Simulation summary

According to HSE06, P₃Sb [No. 146] has a C44 of 37.83 GPa, a polycrystalline Poisson's ratio ν (Hill average) of 0.258, a polycrystalline P-wave velocity of 4.009 km s⁻¹, a transverse wave speed c_T in a polycrystalline solid of 2.289 km s⁻¹ and a Debye temperature derived from elastic moduli of 267.6 K.

According to PET-OMAD-S (machine-learned potential), AsLa₂Se [No. 141] has a C44 of 5.48 GPa, a polycrystalline Poisson's ratio ν (Hill average) of 0.382, a polycrystalline P-wave velocity of 3.997 km s⁻¹, a transverse wave speed c_T in a polycrystalline solid of 1.748 km s⁻¹ and a Debye temperature derived from elastic moduli of 193.0 K.

At the PET-OMat-S (machine-learned potential) level, GaAl5P4As2 [P3m1] shows a C44 of 39.12 GPa, a polycrystalline Poisson's ratio ν (Hill average) of 0.254 and an estimated Vickers hardness (empirical correlation) of 6.706 GPa.

At the MEAM (force field) level, FeCo3 [P-3m1] shows a C44 of 63.80 GPa, a polycrystalline Poisson's ratio ν (Hill average) of 0.328, a polycrystalline P-wave velocity of 5.871 km s⁻¹, a transverse wave speed c_T in a polycrystalline solid of 2.968 km s⁻¹ and a Debye temperature derived from elastic moduli of 442.5 K.